First-principles data

Pd5In3 [#55], (010) in-plane biaxial strain of +1%, no out-of-plane cell relaxation / PBE / electronic DOS in a window of about ±0.4 eV centered on the Fermi energy 0.353 states/eV per atom / strain energy per atom 2.962 meV per atom / mean biaxial stress (tension positive) 2.622 GPa
rhombohedral LaGaO3 [R-3c], started as R-3c / PBE / formation enthalpy -2.68 eV per atom
Li3Hg2SbO6 [#12] / LDA / mass per unit volume 7.844 g/cm3 / mean nearest-neighbor separation 2.076 Å / a 5.599 Å / b lattice parameter 9.943 Å / cell length c 5.230 Å / lattice angle β of the conventional cell 111.5 degrees
Cd2Sn2S3Te [#47] / LAK / electronic DOS in a window of about ±0.2 eV centered on the Fermi energy 0.141 states/eV per atom